Computed values

Crystal	Space group	Theory	Remark	Mixing energy relative to ThSiSe and ThGeSe in the I4/mmm structure [meV per atom]
Th2SiGeSe2	Immm	HISS	doubtful: the cell and its end members may not have kept one structure	2.189